Simulation summary

formula & case & method & net Bader charge on Sn in the ground state [e] & change in Sn Bader charge relative to the perfect crystal [e] \\
\hline
tetragonal rutile SnO2 & fluorine–zinc complex (FO–ZnSn), charge -1, atom: Sn with 5 O at 1.99 to 2.09 Å and 1 F at 2.13 Å, 2.1 Å from the defect & r2SCAN & 2.59 & 0.01 \\